(100) tetragonal Ge2C surface (space group I-4m2, No. 119), 5.2 Å film / r²SCAN / γ_surf 1.45 J/m^2